Crystal  Space group  System  Theory  Result
CuAu-ordered GaAs0.5P0.5  -  under biaxial strain of -1.5% in the (001) plane  PBEsol  reciprocal of the direction-averaged inverse hole effective mass 0.148 m_0; strain energy 4.149 meV per atom; mean in-plane normal stress in the tension-positive convention -2.024 GPa
BaPbTiSnO6  I-4m2  -  PBEsol  calculated E_gap 2.7 eV
ZrTiS2Se2  -  sheet  PBEsol  unit-cell parameter a 3.550 Å; length of lattice vector b 6.149 Å; average nearest-neighbor distance 2.485 Å; geometric thickness (center to center of the outermost atoms) 3.050 Å; min. S–1NN distance 2.420 Å; maximum first-shell S–neighbour separation r_max 2.510 Å
TaNbW2Mo2  Amm2  -  LDA  average DOS within approximately ±0.2 eV of the Fermi level 0.486 states/eV per atom
Hg2ZnTe3  C2  under biaxial strain of +2% in the (001) plane  PBE  conduction-band effective mass 0.35 m_0
ZnGe2HfO5  P3m1  -  r²SCAN+rVV10  isotropic shear modulus μ (Hill approximation) 18.02 GPa; VRH-averaged elastic modulus E 48.78 GPa; elastic stiffness coefficient c11 206.3 GPa; elastic stiffness coefficient c12 115.8 GPa; elastic stiffness coefficient c13 16.89 GPa
Sc2HgSe2Te2  R3m  -  LDA  formation energy per atom -0.9 eV per atom
ordered Zr0.5Ti0.5Nb2N3  C2  -  LDA  average DOS within approximately ±0.4 eV of the Fermi level 0.385 states/eV per atom
KP2  Fd-3m  -  SevenNet-0 (machine-learned potential)  longitudinal sound velocity vl (polycrystalline) 6.531 km s⁻¹; shear sound speed (polycrystalline) 3.021 km s⁻¹; θD^el 378.8 K
In2SeS  -  sheet  optB88-vdW  conduction-band effective mass 0.21 m_0
Ti4NiP  P4/mcc  under biaxial strain of +1.5% in the (100) plane  PBEsol  average DOS within approximately ±0.4 eV of the Fermi level 1.036 states/eV per atom; strain energy 3.833 meV per atom
Mg2AuAgZn2  P-6m2  -  SevenNet-l3i5 (machine-learned potential)  bulk modulus K 65 GPa
TaW3S8  Pmm2  under biaxial strain of +2% in the (010) plane  PBE+D3(BJ)  calculated E_gap 0.0 eV
Cu2CdSnO4  P312  under biaxial strain of +1% in the (10-10) plane  MACE-MPA-0 (machine-learned potential)  strain energy 1.810 meV per atom; mean in-plane normal stress in the tension-positive convention 1.984 GPa
PtNi5  P2/m  +2.25% uniaxial strain along [010]  MEAM (force field)  atomic volume 12 A^3/atom
PbSrHf2O6  P4mm  -  PBE  ρ_calc 8.658 g cm⁻³; average nearest-neighbor distance 2.176 Å; unit-cell parameter a 4.139 Å; average distance from the Hf site to its 5 nearest neighbors 2.066 Å